{"compound": "Rb2TeO3", "space_group": "C2/m", "method": "r2SCAN meta-GGA", "formation energy per atom [eV atom⁻¹]": -1.6}